A (110) slab of AlAg2Y (space group Fm-3m, cubic) (slab thickness = 11.9 Å) was studied in LDA, where its near-Fermi-level density of states (DOS, window half-width ≈ 0.2 eV) equals 0.531 states/eV per atom. A (111) slab of Pt3O4 (platinum(II,IV) oxide) (space group Pm-3n, cubic) (slab thickness = 4.8 Å) was studied in PBEsol, where its near-Fermi-level density of states (DOS, window half-width ≈ 0.2 eV) equals 1.256 states/eV per atom.